Relaxed structures from a DFT study of these cases:
- bulk tetragonal (P4mm) PbTiO3; stress-free
- bulk bcc Cr; stress-free
- a shorted capacitor of tetragonal (P4mm) PbTiO3 (001) between Cr(001) electrodes; 16 cation planes thick, ending in TiO2 below and PbO above, bcc Cr strained to fit the film, abrupt single-domain model

They can include metastable forms, forms that only their symmetry keeps from distorting, and reference structures, such as a clean host or a free molecule. Many lattices were held, and may come from another functional. Learned potentials proposed many of the starting structures, and made any amorphous part.

A periodic stack of film and electrode (14 Cr, 24 O, 8 Pb and 8 Ti atoms), relaxed in r2SCAN+rVV10 with its third lattice vector free:
54
Lattice="3.8785 0 0 0 3.8785 0 0 1.9393 44.0521" pbc="T T T"
Pb 0 0 0.005
O 0 1.939 1.616
O 1.939 3.879 1.616
Ti 1.939 1.939 1.931
O 1.939 1.939 3.712
Pb 0 3.879 4.145
O 0 1.939 5.763
O 1.939 3.879 5.763
Ti 1.939 1.939 6.08
O 1.939 1.939 7.86
Pb 0 3.879 8.291
O 0 1.939 9.911
O 1.939 3.879 9.911
Ti 1.939 1.939 10.23
O 1.939 1.939 12.009
Pb 0 3.879 12.441
O 0 1.939 14.063
O 1.939 3.879 14.063
Ti 1.939 1.939 14.382
O 1.939 1.939 16.161
Pb 0 3.879 16.594
O 0 1.939 18.216
O 1.939 3.879 18.216
Ti 1.939 1.939 18.535
O 1.939 1.939 20.315
Pb 0 3.879 20.74
O 0 1.939 22.362
O 1.939 3.879 22.362
Ti 1.939 1.939 22.68
O 1.939 1.939 24.462
Pb 0 3.879 24.845
O 0 1.939 26.448
O 1.939 3.879 26.449
Ti 1.939 1.939 26.802
O 1.939 1.939 28.703
Pb 0 3.879 28.726
Cr 1.939 1.939 30.682
Cr 0 3.879 31.314
Cr 0 1.939 32.506
Cr 1.939 3.879 32.51
Cr 1.939 1.939 33.95
Cr 0 3.879 33.979
Cr 0 1.939 35.382
Cr 1.939 3.879 35.394
Cr 1.939 1.939 36.793
Cr 0 3.879 36.824
Cr 0 1.939 38.252
Cr 1.939 3.879 38.283
Cr 1.939 1.939 39.632
Cr 0 3.879 39.635
O 1.939 1.939 41.5
O 0 3.879 41.501
Ti 1.939 3.879 41.831
O 1.939 3.879 43.634

A periodic stack of film and electrode (14 Cr, 24 O, 8 Pb and 8 Ti atoms), relaxed in r2SCAN+rVV10 with its third lattice vector free:
54
Lattice="3.8785 0 0 0 3.8785 0 0 1.9393 43.6338" pbc="T T T"
O 0 1.939 1.445
O 1.939 3.879 1.445
Ti 1.939 1.939 1.819
O 1.939 1.939 3.58
Pb 0 3.879 4.095
O 0 1.939 5.663
O 1.939 3.879 5.663
Ti 1.939 1.939 6.02
O 1.939 1.939 7.784
Pb 0 3.879 8.267
O 0 1.939 9.853
O 1.939 3.879 9.852
Ti 1.939 1.939 10.196
O 1.939 1.939 11.966
Pb 0 3.879 12.43
O 0 1.939 14.026
O 1.939 3.879 14.026
Ti 1.939 1.939 14.361
O 1.939 1.939 16.135
Pb 0 3.879 16.582
O 0 1.939 18.188
O 1.939 3.879 18.187
Ti 1.939 1.939 18.511
O 1.939 1.939 20.292
Pb 0 3.879 20.722
O 0 1.939 22.34
O 1.939 3.879 22.34
Ti 1.939 1.939 22.649
O 1.939 1.939 24.442
Pb 0 3.879 24.836
O 0 1.939 26.477
O 1.939 3.879 26.477
Ti 1.939 1.939 26.751
O 1.939 1.939 28.565
Pb 0 3.879 28.913
O 0 1.939 30.601
O 1.939 3.879 30.6
Ti 1.939 1.939 30.777
Cr 0 1.939 32.545
Cr 1.939 3.879 32.546
Cr 1.939 1.939 33.888
Cr 0 3.879 33.883
Cr 0 1.939 35.349
Cr 1.939 3.879 35.365
Cr 1.939 1.939 36.781
Cr 0 3.879 36.776
Cr 0 1.939 38.177
Cr 1.939 3.879 38.209
Cr 1.939 1.939 39.676
Cr 0 3.879 39.664
Cr 0 1.939 40.881
Cr 1.939 3.879 41.276
O 1.939 3.879 42.984
Pb 0 1.939 43.565
